Computed values

At the r2SCAN+rVV10 level, an Si_Hf–V_O pair at the 180° domain wall lying in the (010) plane of the polar o-phase (Pca2₁) of HfO2 (tetragonal distortion in antiphase across a Pbca-like boundary, polar layers not offset, net charge 0, pair at nonpolar parent coordinates (0, 0, 0) and (0.25, -0.25, 0.25), O site of coordination number 3, 53 Å² of boundary per pair) (remark: not checked against measurements) shows a binding energy to the wall (positive if they attract) of -0.022 eV and a size of its energy difference between the two domains of 0.000 eV.
At the r2SCAN+rVV10 level, the reaction HBr(g) → Br(surface) + 1/2 H2(g) on bare buckled-dimer Si(100), p(2×2) cell, following bromine adsorption to 5.1 × 10¹⁴ cm⁻² (1.18 nm² supercell) (remark: this method missed its lab check on metals) shows a mean reaction energy (from zero up to this coverage) of -1.94 eV.
According to LAK on r2SCAN geometries, an O atom (bonded to 2 In and 1 Ga; 2.36 Å from the defect) at interstitial H (charge +1; as a hydroxyl; nearest metals Zn at 2.4 Å, Ga at 2.5 Å, In at 2.7 Å, Zn at 2.8 Å and Ga at 3.1 Å) in amorphous mixed oxide of indium, gallium and zinc in the atomic proportions 2:1:1 (remark: such values missed their lab check; a learned potential made the glass) has a quadrupole coupling C_Q of ¹⁷O of 4.87 MHz.
At the rev-vdW-DF2 level, parallel-stacked bilayer WS2 in AbA BcB registry (biaxial strain ε = +4%, site order: bottom to top, uppercase = anion) (remark: not checked against measurements) shows an electrostatic potential step (vacuum above minus below) of -74.5 mV, an interlayer shear mode of rigid layers of 18.4 cm-1, an interlayer breathing mode of rigid layers of 30.6 cm-1, a splitting of the top two valence bands at K of 83 meV and a mean electrostatic potential at the upper layer's atoms minus the lower's of -74.6 mV.